Formula  System  Functional  Remark  Isotropic hyperfine interaction with the indium-115 nucleus [MHz]  A_min(¹¹⁵In) (hyperfine principal value of smallest magnitude) [MHz]  ¹¹⁵In hyperfine interaction along the principal axis of second-strongest coupling [MHz]  ¹¹⁵In hyperfine coupling tensor principal component (largest in magnitude) [MHz]
amorphous InGaZnO4 quenched at 270 K/ps  In atom (neighbours O at 2.06, 2.07, 2.14, 2.14 and 2.20 Å; nearest metal Zn at 2.94 Å; 4.93 Å from the defect) at an O vacancy (charge +1; the missing O was bonded to 1 In and 3 Zn; nearest metals In at 1.8 Å, Zn at 2.2 Å, Zn at 2.4 Å, Zn at 2.5 Å and Ga at 3.5 Å)  LAK on r²SCAN geometries  not checked against measurements; a learned potential made the glass; it may ionize in a larger cell; the isotropic part lacks core polarization; this form is never the stable one in HSE06  89.0  86.0  87.0  93.0